Computed values

[HSE06] ScSb in P63/mmc, #194, at 0.5 GPa: mean density of states in a window of roughly ±0.2 eV centred on E_F = 0.146 states/eV per atom
[SevenNet-0 (machine-learned potential)] CrAl3Ga in R-3m: Debye temperature Θ_D from the average sound velocity = 460.7 K
[HSE06] SrMgAl2Ge2 in P-3m1: calculated VBM–CBM gap = 0.0 eV
[r2SCAN] Na2TeCl4I2 in I4/m, #87 (remark: without LO-TO splitting): highest-frequency Γ mode without LO–TO splitting = 273 cm^-1